First-principles data

[GGA-PBEsol] Al in Fm-3m, cubic, in shear on (001) along [110], other stresses relaxed (remark: past the first instability in r2SCAN): true shear stress (at 21% shear strain) = 5.34 GPa, true shear stress (at 24.5% shear strain) = 5.29 GPa, true shear stress (at 28% shear strain) = 4.99 GPa
[GGA-PBEsol] C in Fd-3m, cubic, in shear on (110) along [1-10], other stresses relaxed: true shear stress (at 42% shear strain) = 131.3 GPa, true shear stress (at 45.5% shear strain) = 130.5 GPa, true shear stress (at 49% shear strain) = 122.7 GPa